Computed values

amorphous In-Ga-O with In:Ga = 3:1, O atom (bonded to 3 In and 1 Ga; 2.88 Å from the defect) at an O vacancy holding two H (charge 0; as two H on metals; the missing O was bonded to 2 In and 2 Ga; nearest metals Ga at 2.1 Å, In at 2.1 Å, Ga at 2.2 Å, In at 2.5 Å and Ga at 3.3 Å) / HSE06 on r2SCAN geometries (remark: such values missed their lab check; a learned potential made the glass) / quadrupole coupling C_Q of ¹⁷O: 3.77 MHz
a-Ga₂O₃, one H2O molecule / transition-state theory on r2SCAN on r2SCAN+rVV10 geometries (remark: not checked against measurements; a learned potential made the glass; for the intact gas, which may also react with the glass; may be too low, as a cell with no path isn't counted; uncertain by an order of magnitude or more; a real film may be far more permeable; in some cells the gas reacts beyond the saddle, or one of the path's saddles is unconfirmed, so the barrier may be too low) / log10 of the permeability in mol/(m s Pa) (dilute gas, 25 °C, median from one cell): -58.1 / log10 of the permeability in mol/(m s Pa) (dilute gas, 200 °C, median from one cell): -42.7 / log10 of the permeability in mol/(m s Pa) (dilute gas, 400 °C, median from one cell): -35.0
slab model of the monoclinic Hf₀.₅Zr₀.₅O₂ (100) surface (P21/c, free-standing, 6 cation layers), ordered in alternate Hf and Zr planes, both in-plane lattice constants strained by -3%, zero adsorbate coverage / r2SCAN+rVV10 (remark: not checked against measurements) / spacing between cation layers 1 and 2 (counted from the surface, mean of both faces): 2.291 Å / spacing between cation layers 2 and 3 (counted from the surface, mean of both faces): 2.831 Å / spacing between cation layers 3 and 4 (counted from the surface, mean of both faces): 2.322 Å
wurtzite gallium nitride in P6₃mc, Nb at the Ga position, N↑ − N↓ equivalent to 0 μB at q = +2 and 1 μB at q = +1 / DFT-HSE06 (remark: such energies were too low in their lab check) / vertical emission energy if radiative (electron capture at charge +2): 0.20 eV / vertical photoionization energy (electron release from charge +1): 1.52 eV / vertical emission energy if radiative (hole capture at charge +1): 1.69 eV / vertical photoionization energy (hole release from charge +2): 3.01 eV
O vacancy in low-density a-InGaZnO₄ (density 5.24 g/cm³), 168-atom cell, configuration 8, Fermi energy at the conduction band edge, ½O₂ reference / DFT-HSE06 (remark: a learned potential made the glass; not checked against measurements; corrected for the glass's own relaxation) / formation energy at the most stable site (charge 0): 2.58 eV
CCHCHCCHCC* → CCHCHC* + CHCC* on Mo(110) / harmonic transition-state theory on optB88-vdW//rev-vdW-DF2 (remark: the same calculation in rev-vdW-DF2 missed its lab check on barriers) / log10 of the forward rate constant in s⁻¹ (200 °C): 1.8 / log10 of the forward rate constant in s⁻¹ (300 °C): 3.9 / log10 of the forward rate constant in s⁻¹ (400 °C): 5.3 / log10 of the backward rate constant in s⁻¹ (300 °C, per site at unit coverages): 1.9
isolated neutral Nb–Tc diatomic system, b = 0 trajectory on the lowest electronic state found, as a function of relative translational energy / scalar-relativistic r2SCAN (remark: not checked against measurements) / distance of closest approach (at 1000 eV): 0.670 Å / distance of closest approach (at 3000 eV): 0.4755 Å
reaction Ir(MeCp)(chd)* → Ir(cyclo[C(CH2)CHCHCHCH])(chd)* + H* on Ir(111) precovered with 5.6 NH per nm², 1.61 nm² cell, chd: 1,3-cyclohexadiene / rev-vdW-DF2 (remark: this method missed its lab check on clean surfaces' barriers; the layer has a lower arrangement that the search missed; the barrier may be too high, as the path starts above the reactants' lowest state; the search may have missed a lower arrangement of the layer; it binds differently on the clean surface) / energy of the transition state less that on the clean surface, both relative to the gas: 0.83 eV
surface reaction C₂H₂_ads → CHC_ads + H_ads on single-crystal Ru(10-11) / optB88-vdW//rev-vdW-DF2 (remark: the same calculation in rev-vdW-DF2 missed its lab check) / activation barrier from the adsorbed reactant: 0.58 eV / energy of the transition state relative to the gas-phase reactant: -2.60 eV
a-HfO₂ with a surface OH coverage of 6.7 per nm², reaction O-H* + Hf(NMe2)4 → O-Hf(NMe2)3* + HNMe2 (Hf(NMe2)4 = tetrakis(dimethylamido)hafnium) at a full inhibitor layer of 1,3-dimethylimidazol-2-ylidene (bound by IMe + H* → C5H9N2*; 0.8 per nm²), 1.19 nm² supercell / ωB97M-V//r2SCAN+rVV10 (remark: not checked against measurements; one patch of a glass that a learned potential made) / transition-state energy (relative to the separated reactants): -2.14 eV / shift of the transition-state energy by the inhibitor (inhibited less uninhibited surface, each at its best site): -0.01 eV / reaction energy (from the separated reactants to the adsorbed products): -3.63 eV / reaction energy (from the separated reactants to the separated products): -2.42 eV
silanol-terminated SiO₂ (α-cristobalite, (101) face) with 4.9 single ≡Si–OH sites per nm², C atom (in C6H16HfN2; bonded to 3 H and C; one of 2 alike) of the adsorbed product of the step O-H* + O-Hf(NEtMe)3* → (O)2Hf(NEtMe)2* + HNEtMe (earlier: Hf(NEtMe)4 binds at O-H and loses NEtMe as HNEtMe), surface coverage 0.61 nm⁻² / PBEsol ΔSCF on r2SCAN+rVV10 geometries (remark: not checked against measurements; the product may have lower forms) / core-level C 1s binding-energy shift (relative to C bonded to 3 H and C in gaseous Hf(NEtMe)4): 0.00 eV
the gas-phase dissociative ionization e⁻ + SnEt3 → SnEt2 + C2H5⁺ + 2 e⁻ / PBE0-D3(BJ)//ωB97X-D3(BJ) (remark: not checked against measurements) / thermochemical threshold energy at 0 K: 9.69 eV